Calculated properties

orthorhombic In2IrSr in #63 by r²SCAN -> average linear TEC at T = 100 K 11.2 10⁻⁶/K, average linear TEC at T = 200 K 13.1 10⁻⁶/K, average linear TEC at T = 300 K 13.5 10⁻⁶/K, average linear TEC at T = 400 K 13.7 10⁻⁶/K, average linear TEC at T = 500 K 13.8 10⁻⁶/K, average linear TEC at T = 700 K 14.0 10⁻⁶/K
hexagonal Fe2W in #194 by r²SCAN (remark: without LO-TO splitting) -> top zone-centre optical mode 434 cm^-1
orthorhombic Cd2MgSe2S in #36, Mg 2p3/2 photoelectron line by HSE -> E_B measured from E_VBM 48.90 eV
BaGeV2O8 in P-3 by r²SCAN -> one-dimensional rms displacement of Ba atoms at 0 K 0.042 Å, one-dimensional rms displacement of Ge atoms at 0 K 0.036 Å, one-dimensional rms displacement of V atoms at 0 K 0.038 Å, one-dimensional rms displacement of O atoms at 0 K 0.062 Å
rhombohedral In2Cs3Cl9 in #167, 300 K by r²SCAN+rVV10 -> 50% thermal conductivity accumulation frequency at 100 nm grain size 28 cm^-1, 90% thermal conductivity accumulation frequency at 100 nm grain size 73 cm^-1
monoclinic Tm3NdS6 in #11 by r²SCAN -> Fröhlich polaron constant α of conduction electrons 1.51, stabilisation energy of the electron polaron 58 meV, m*_pol (electron) 0.92 m0, Frohlich coupling strength for holes 1.63, hole polaron binding energy 62 meV, polaronic hole mass 1.0 m0
Zn2SiO4 in I-42d, holes by r²SCAN + spin-orbit coupling (remark: The holes are so heavy that they may hop rather than move in bands, which the calculation assumes) -> peak τ-scaled power factor σS²/τ at 300 K 23 ×10¹⁰ W/(m K² s), peak τ-scaled power factor σS²/τ at 600 K 27 ×10¹⁰ W/(m K² s), peak τ-scaled power factor σS²/τ at 900 K 27 ×10¹⁰ W/(m K² s)
monoclinic Ga7BN8 in #8, electrons in the conduction band by r²SCAN + spin-orbit coupling -> Seebeck coefficient (1e+18 cm⁻³ doping, 300 K) -305 uV/K, Seebeck coefficient (1e+19 cm⁻³ doping, 300 K) -129 uV/K, Seebeck coefficient (1e+20 cm⁻³ doping, 300 K) -35 uV/K
hexagonal lanthanum oxide in #164, 300 K by r²SCAN -> 50% quantile of the κ_L-weighted phonon frequency distribution 68 cm^-1, 90% quantile of the κ_L-weighted phonon frequency distribution 255 cm^-1
rhombohedral ordered Mg0.75Zn0.25O in #166, electrons in the conduction band by r²SCAN + spin-orbit coupling -> Seebeck coefficient (1e+18 cm⁻³ doping, 600 K) -458 uV/K, Seebeck coefficient (1e+19 cm⁻³ doping, 600 K) -264 uV/K, Seebeck coefficient (1e+20 cm⁻³ doping, 600 K) -100 uV/K
monoclinic CoBa2Si2O7 by r²SCAN+U -> one-dimensional rms displacement of Ba atoms at 0 K 0.037 Å, one-dimensional rms displacement of Co atoms at 0 K 0.043 Å, one-dimensional rms displacement of Si atoms at 0 K 0.043 Å, one-dimensional rms displacement of O atoms at 0 K 0.060 Å
tetragonal GaReSi in #129 by r²SCAN -> 298 K rms displacement ⟨u_c²⟩^(1/2) of rhenium atoms 0.046 Å, rms displacement of Re perpendicular to c at 298 K 0.044 Å, 298 K rms displacement ⟨u_c²⟩^(1/2) of gallium atoms 0.059 Å, rms displacement of Ga perpendicular to c at 298 K 0.068 Å, 298 K rms displacement ⟨u_c²⟩^(1/2) of silicon atoms 0.054 Å, rms displacement of Si perpendicular to c at 298 K 0.058 Å
Ca2ZrSe4 in Pbam, at 300 K by r²SCAN+rVV10 -> lattice thermal conductivity along the a axis 1.2 W/m-K, κ_lat (b axis) 0.89 W/m-K, κ_ph ∥ c 2.5 W/m-K
ZnCl2 in Pna21, at 300 K by r²SCAN+rVV10 -> lattice thermal conductivity along the a axis 0.95 W/m-K, κ_lat (b axis) 0.79 W/m-K, κ_ph ∥ c 1.1 W/m-K
monoclinic HgCu2GeTe3S in #8, electrons in the conduction band by HSE06 + spin-orbit coupling -> Seebeck coefficient (1e+18 cm⁻³ doping, 900 K) -127 uV/K, Seebeck coefficient (1e+19 cm⁻³ doping, 900 K) -215 uV/K, Seebeck coefficient (1e+20 cm⁻³ doping, 900 K) -119 uV/K
hexagonal AuAgY2O4 in #187 by r²SCAN -> 298 K rms displacement ⟨u_c²⟩^(1/2) of silver atoms 0.082 Å, rms displacement of Ag perpendicular to c at 298 K 0.160 Å, 298 K rms displacement ⟨u_c²⟩^(1/2) of yttrium atoms 0.122 Å, rms displacement of Y perpendicular to c at 298 K 0.070 Å, 298 K rms displacement ⟨u_c²⟩^(1/2) of gold atoms 0.080 Å, rms displacement of Au perpendicular to c at 298 K 0.114 Å
monoclinic AuBi2GdO6 in #10, 600 K by r²SCAN -> 50% quantile of the κ_L-weighted phonon frequency distribution 44 cm^-1, 90% quantile of the κ_L-weighted phonon frequency distribution 218 cm^-1
monoclinic FeCuAg2O4 in #10, 300 K by r²SCAN+U -> median free path of the heat carriers 54 nm, median phonon group velocity (heat-carrying modes) 3.6 km s⁻¹, κ-weighted median phonon relaxation time 21 ps
CaB3O5(OH) in Pna21 by r²SCAN -> high-frequency relative permittivity 2.68, ε_ionic 4.20, refractive index 1.64, linear birefringence 0.037, reflectivity below the band gap 0.058, electronic polarisability 8.81 Å³ per formula unit [measured: CaB3O5(OH) (fabianite, P21/c): refractive index 1.65 (at 589 nm, greatest principal value)]
tetragonal ZnRb2GeSe4 in #121, 300 K by r²SCAN+rVV10 -> median speed of the phonons responsible for heat conduction along the easiest heat-flow direction 1.6 km s⁻¹, κ-weighted median phonon lifetime for transport along the most conductive direction 5.5 ps
rhombohedral TiGa2CoO6 in #146 by r²SCAN+U -> avg. on-site spring constant k of Co 190 N/m, avg. on-site spring constant k of Ga 255 N/m, avg. on-site spring constant k of Ti 360 N/m, avg. on-site spring constant k of O 219 N/m
soluble anhydrite (calcium sulfate) in #180, electrons in the conduction band by r²SCAN + spin-orbit coupling -> Seebeck coefficient (1e+18 cm⁻³ doping, 600 K) -528 uV/K, Seebeck coefficient (1e+19 cm⁻³ doping, 600 K) -332 uV/K, Seebeck coefficient (1e+20 cm⁻³ doping, 600 K) -150 uV/K, Seebeck coefficient (1e+21 cm⁻³ doping, 600 K) -42 uV/K
monoclinic InNaP2O7 in #14 by r²SCAN -> highest LO frequency of the IR-active modes 1268 cm^-1
triclinic barium zinc pyrophosphate in #2 by r²SCAN -> F_vib(50 K) 86 meV atom⁻¹, F_vib(100 K) 84 meV atom⁻¹, F_vib(200 K) 75 meV atom⁻¹, F_vib(298 K) 58 meV atom⁻¹, F_vib(600 K) -25 meV atom⁻¹, F_vib(1000 K) -186 meV atom⁻¹